Calculated properties

At the HSE level, SrCaPbTiO6 (I-4) (remark: doubtful: it includes the strain energy of another functional's geometry) shows a ΔE_mix vs. I4/m Sr2PbTiO6 and I4/m Ca2PbTiO6 of -0.096 meV atom⁻¹.